First-principles data

PW6B95-D3(BJ)//ωB97X-D3(BJ) gives an intermediate of the gas-phase ligand exchange AlH(CH3CH(CH3)O)(CH3) + AlH3 → AlH2(CH3CH(CH3)O) + AlH2(CH3) (singlet, with both the old and the new bonds) (remark: not checked against measurements) a relative enthalpy ΔH at 298 K (isolated reactants taken as zero) of -109.2 kJ/mol.
r2SCAN+rVV10 gives antipolar orthorhombic (Pbca) HfO2 with Sr on 6.25% of the cation sites and Mo on 6.25% of the cation sites (stress-free, one quasi-random Hf28Sr2Mo2O64 cell) an effective coordination number (ECN) of O of 3.3 and a d_mean(O), bond length of 2.118 Å.
r2SCAN+rVV10 on rescaled PBEsol geometries predicts that the [1-12]-oriented step edge on the (110) face of Ir (space group Fm-3m) (unreconstructed, one layer high, from the vicinal (13 11 -1) surface with terraces 13.3 Å wide) (remark: rough, as it depends on the slab's thickness; such dipoles came out smaller than the few measured ones) has a dipole moment per step-edge period μ_step (positive for a work function decrease) of -0.014 D.
r2SCAN on r2SCAN+rVV10 geometries gives an O atom (in HIOSb; bonded to H and Sb; accepting an H bond from O, donating an H bond to O) of the adsorbed product of the step O-SbI2* + H2O → O-SbI(OH)* + HI (earlier: SbI3 binds at O-H and loses I as HI) on (101) face of alpha-cristobalite SiO2 carrying 4.9 hydroxyls per square nanometre as single silanols (coverage 0.61 per nm²) (remark: the product may have lower forms; less sure, as electrons probably drifted into a level that the hole pulls down) an O Bader charge (core-hole state, incl. hole charge) of -0.82 e and a change in adsorbate Bader electron population from the ground state to the core-hole state (overestimates electron transfer) of 0.17.
DFT-r2SCAN gives an O monovacancy neighboring an interstitial H atom in ordered Hf0.5Zr0.5O2 (space group Pc) (on the O site with 2 Hf + 2 Zr neighbours at a mean 2.19 Å, net spin 0 μB at charge -1 and 1 μB at charge -2, in a metastable form at charge -2) (remark: one charge would lose its carrier to a band; the host also self-traps holes; such values missed their lab check) a FWHM at 0 K of the luminescence from hole capture by a centre of charge -2 of 0.46 eV.
harmonic transition-state theory on optB88-vdW//rev-vdW-DF2 gives the reaction Ti(N(CH3)2)2Cl2* → Ti(CH3NCH2)(N(CH3)2)Cl2* + H* on Si/Ti-terminated Ti5Si3(0001) (remark: the same calculation in rev-vdW-DF2 missed its lab check on barriers; the program warned about an electronic state; the barrier may be far too high, as the path may not begin at the reactant's lowest pose; it probably has a faster way to split) a decadic logarithm of the forward rate coefficient in s⁻¹ at 200 °C of 8.2, a decadic logarithm of the forward rate coefficient in s⁻¹ at 300 °C of 9.0, a decadic logarithm of the forward rate coefficient in s⁻¹ at 400 °C of 9.6, a log10 kb (s⁻¹ per site, unit coverages) at 300 °C of -1.6 and a log10 of the reactive sticking coefficient at 300 °C of 0.0.
PBEsol ΔSCF on r2SCAN geometries gives a substitutional Ga impurity at the Al site neighboring a substitutional La impurity at the Al site in α-Al2O3 (space group R-3c) (charge -2, atom: Al with 6 O at 1.86 to 1.96 Å, 2.9 Å from the defect) (remark: such values missed their lab check, which had only other elements) a ΔBE(Al 2p) vs. defect-free bulk of -1.08 eV.
DFT-HSE06 predicts that a substitutional Be impurity at the B site neighboring a substitutional Be impurity at the B site in hexagonal BN (at the measured lattice, charge 0, spin 1, about C1 symmetry, nucleus: N with 2 B at 1.42 to 1.43 Å and 1 Be at 1.60 Å, 2.54 Å from the atom with the most spin) has a ¹⁴N principal hyperfine coupling constant (smallest in magnitude) of 4.89 MHz, a nitrogen-14 hyperfine interaction tensor eigenvalue with the middle absolute value of 5.22 MHz, a ¹⁴N hyperfine A-tensor eigenvalue with the largest absolute value of 16.9 MHz and a core-polarization contribution to the ¹⁴N isotropic hyperfine coupling constant of -3.96 MHz.